DFT results

formula & symmetry & system & method & remark & surface energy [J/m^2] & experimental value \\
\hline
rhombohedral NiS & - & (11-20) slab, 9.4 Å thick film & LDA & - & 1.05 & - \\
TaInS2Se2 & No. 14 & (0 0 1) slab, 12.7 Å thick film & r2SCAN & doubtful: it includes the strain energy of another functional's geometry & 0.14 & - \\
GaAlN2 & Pmn21 & (100) surface, 4.8 Å film & PBE & - & 2.02 & - \\
cobalt nickel silicide Co2NiSi6 & No. 164 & (11-20) slab, 7.5 Å thick film & PBE & doubtful: it includes the strain energy of another functional's geometry & 1.60 & - \\
ordered Hf0.5Ti0.5N & No. 123 & (1 1 0) slab, 4.3 Å thick film & PBE & doubtful: it includes the strain energy of another functional's geometry & 1.30 & - \\
titanium platinum nickel silicide Ti2PtNiSi2 & No. 11 & (0 1 0) slab, 7.4 Å thick film & PBEsol & - & 2.69 & - \\
dhcp Pd & P63/mmc & (10-10) surface, 9.5 Å film & EAM (force field) & - & 1.28 & Pd (fcc, Fm-3m): mean surface energy = 2.1 J/m² \\
w-BN & No. 186 & (11-20) slab, 5.1 Å thick film & PET-OMAD-S (machine-learned potential) & - & 2.41 & - \\
NiAl2 & Immm & (001) surface, 16.0 Å film & PBEsol & - & 1.70 & - \\
D022 Al3Ti & No. 139 & (1 0 0) slab, 9.5 Å thick film & r2SCAN & doubtful: it includes the strain energy of another functional's geometry & 1.97 & - \\
antifluorite SnMg2 & - & (1 1 0) slab, 7.1 Å thick film & PBE+D3(BJ) & doubtful: it includes the strain energy of another functional's geometry & 0.86 & - \\
tantalum tungsten oxide TaWO4 & No. 65 & (1 0 0) slab, 10.5 Å thick film & PBEsol & - & 1.61 & - \\
indium telluride InTe & No. 140 & (1 0 1) slab, 5.4 Å thick film & PBEsol & - & 0.22 & - \\
AlIn2P2As & No. 156 & (11-20) slab, 8.3 Å thick film & rev-vdW-DF2 & doubtful: it includes the strain energy of another functional's geometry & 0.76 & - \\
ordered CdS0.5Se0.5 & No. 160 & (11-20) slab, 6.3 Å thick film & PBEsol & - & 0.41 & - \\
ordered BiTe0.5Se0.5 & No. 166 & (11-20) slab, 9.4 Å thick film & PET-OMat-S (machine-learned potential) & - & 0.22 & - \\